Calculations on the monoclinic Sr5Si4(010) surface (space group C2/m, monoclinic) (7.2 Å thick layer) with HSE06 yield a calculated electronic band gap of 0.00 eV.